Calculated properties

crystal	symmetry	case	functional	volumetric strain [%]
LaNi3Pb2	No. 191	at 4.5 GPa	PBE	-4.636
PtNi3Ge4	P4/mmm	at 15 GPa	PBEsol	-7.646
Sn3S2Se4	R3	at 1 GPa	PBE+D3(BJ)	-3.023
beta-quartz GeO2	P6222	at 6 GPa	LDA	-6.784
hexagonal Co2Ge	P63/mmc	at 20 GPa	r²SCAN	-7.120
PbTi2SiO8	No. 156	at 3 GPa	PBEsol	-2.993
TaVO5	No. 107	at 6 GPa	PBEsol	-4.011
Ta2NbWRu4	P4mm	at 2 GPa	r²SCAN	-0.766
Ba2TiRuO6	No. 123	at 6 GPa	PBE	-3.348
Li2NF	No. 187	at 5 GPa	PBEsol	-6.599
SnZn3Te4	No. 123	at 1 GPa	r²SCAN	-1.707
Co2IrPd2Si5	P4mm	at 3 GPa	PBEsol	-1.361
SnGeSi6	No. 111	at 6 GPa	PBEsol	-6.248
Sr2ZrSnO6	No. 123	at 3 GPa	PBE	-1.926
BaCaF2Cl2	No. 166	at 1 GPa	PBE	-3.906
CsKCl2	No. 166	at 2 GPa	PBEsol	-9.220